Computed values

With DD-PBE0 on HSE06 geometries, we obtain for the S-C pair (S_O–C_O) in monoclinic Ga2O3 (charge +1, spin 1/2, on the O site with 3 Ga at a mean 1.91 Å and the O site with 3 Ga at a mean 1.91 Å, about C1 symmetry, nucleus: S with 1 C at 1.75 Å and 2 Ga at 2.23 to 2.35 Å, part of the defect, 1.75 Å from the atom with the most spin) (remark: this charge is never the stable one) a quadrupole coupling eQVzz/h of ³³S of -22.4 MHz and a net spin on the atom (in its Voronoi cell) of 0.113 electrons.